PBEsol+U run on VFeSb (No. 216) finished: calculated band gap = 0.90 eV
hybrid DFT (HSE06) run on Nb2Ru3Co (R-3m) finished: formation energy = 0.05 eV/atom